{"compound": "Ag2H3C6O4SCl (100)", "space_group": "P2_1/c, No. 14", "method": "the study of adsorption in HSE06+D4 (starting from r²SCAN+rVV10's structures)", "E_ads of CO (HSE06+D4) [eV]": -0.17}
{"compound": "chalcopyrite LiInTe2 (110)", "method": "the study of adsorption in HSE06+D4 (starting from r²SCAN+rVV10's structures)", "E_ads of CO (HSE06+D4) [eV]": -0.37}
{"compound": "WMo (010)", "space_group": "Cmmm, No. 65", "method": "the study of adsorption in HSE06+D4 (starting from r²SCAN's structures)", "E_ads of CO (HSE06+D4) [eV]": -2.39}
{"compound": "Sb2AsSe2 (20-1)", "space_group": "C2/m, No. 12", "method": "the study of adsorption in HSE06+D4 (starting from r²SCAN+rVV10's structures)", "E_ads of CO (HSE06+D4) [eV]": -0.19}
{"compound": "delafossite CuRhO2 (01-12)", "space_group": "R-3m, No. 166", "method": "the study of adsorption in HSE06+D4 (starting from r²SCAN's structures)", "E_ads of CO (HSE06+D4) [eV]": -1.89}
{"compound": "La3BeInS7 (10-10)", "space_group": "P6_3, No. 173", "system": "slab: large", "method": "the study of adsorption in HSE06+D4 (starting from r²SCAN's structures)", "E_ads of CO (HSE06+D4) [eV]": -0.46}
{"compound": "Sn3O4", "space_group": "P21/c", "system": "(100) surface", "method": "the study of adsorption in HSE06+D4 (starting from r²SCAN+rVV10's structures)", "E_ads of CO (HSE06+D4) [eV]": -0.15}
{"compound": "ZnInGaO4 (11-20)", "space_group": "R3m, No. 160", "method": "the study of adsorption in HSE06+D4 (starting from r²SCAN's structures)", "E_ads of CO (HSE06+D4) [eV]": -1.22}
{"compound": "Ag2GaAlO4 (10-10)", "space_group": "P-3m1, No. 164", "method": "the study of adsorption in HSE06+D4 (starting from r²SCAN's structures)", "E_ads of CO (HSE06+D4) [eV]": -0.43, "E_ads of H2O (HSE06+D4) [eV]": -0.88, "HSE06+D4 adsorption energy difference (CO minus H2O) [eV]": 0.45}
{"compound": "Mo5GeB2 (001)", "space_group": "I4/mcm, No. 140", "method": "the study of adsorption in HSE06+D4 (starting from r²SCAN's structures)", "E_ads of CO (HSE06+D4) [eV]": -2.82}
{"compound": "MgP4 (100)", "space_group": "P2_1/c, No. 14", "method": "the study of adsorption in HSE06+D4 (starting from r²SCAN+rVV10's structures)", "E_ads of CO (HSE06+D4) [eV]": -0.49}
{"compound": "La2SnSe5 (100)", "space_group": "Pbam, No. 55", "method": "the study of adsorption in HSE06+D4 (starting from r²SCAN+rVV10's structures)", "E_ads of CO (HSE06+D4) [eV]": -0.49}
{"compound": "AlTaBr8 (101)", "space_group": "Cmcm, No. 63", "method": "the study of adsorption in HSE06+D4 (starting from r²SCAN+rVV10's structures)", "E_ads of CO (HSE06+D4) [eV]": -0.15}
{"compound": "Ni(SCN)2", "space_group": "C2/m", "system": "(001) surface", "method": "the study of adsorption in HSE06+D4 (starting from r²SCAN+rVV10's structures)", "E_ads of CO (HSE06+D4) [eV]": -0.12}
{"compound": "chalcopyrite AgAlS2 (110)", "method": "the study of adsorption in HSE06+D4 (starting from r²SCAN's structures)", "E_ads of CO (HSE06+D4) [eV]": -0.66}
{"compound": "Mo2BC", "space_group": "Cmcm", "system": "(010) surface", "method": "the study of adsorption in HSE06+D4 (starting from r²SCAN's structures)", "E_ads of CO (HSE06+D4) [eV]": -1.62}
{"compound": "AgIn3As2S2 (114)", "space_group": "P-4m2, No. 115", "method": "the study of adsorption in HSE06+D4 (starting from r²SCAN+rVV10's structures)", "E_ads of CO (HSE06+D4) [eV]": -0.37}
{"compound": "YInTe3", "space_group": "C2/m", "system": "(20-1) surface, slab: large", "method": "the study of adsorption in HSE06+D4 (starting from r²SCAN+rVV10's structures)", "E_ads of CO (HSE06+D4) [eV]": -0.30}
{"compound": "MgTe (110)", "space_group": "F-43m, No. 216", "system": "slab: large", "method": "the study of adsorption in HSE06+D4 (starting from r²SCAN+rVV10's structures)", "E_ads of CO (HSE06+D4) [eV]": -0.52}
{"compound": "Ga3AlSb4 (100)", "space_group": "P-43m, No. 215", "method": "the study of adsorption in HSE06+D4 (starting from r²SCAN's structures)", "E_ads of CO (HSE06+D4) [eV]": -0.25}
{"compound": "GeSi2Se6", "space_group": "C2/c", "system": "(20-1) surface", "method": "the study of adsorption in HSE06+D4 (starting from r²SCAN+rVV10's structures)", "E_ads of CO (HSE06+D4) [eV]": -0.31}
{"compound": "Si2Te3 (0001)", "space_group": "P-31m, No. 162", "method": "the study of adsorption in HSE06+D4 (starting from r²SCAN+rVV10's structures)", "E_ads of CO (HSE06+D4) [eV]": -0.14}
{"compound": "NaInSb", "space_group": "C2/m", "system": "(001) surface", "method": "the study of adsorption in HSE06+D4 (starting from r²SCAN's structures)", "E_ads of CO (HSE06+D4) [eV]": -0.23}
{"compound": "RbUI6 (11-20)", "space_group": "R-3, No. 148", "method": "the study of adsorption in HSE06+D4 (starting from r²SCAN+rVV10's structures)", "E_ads of CO (HSE06+D4) [eV]": -0.08}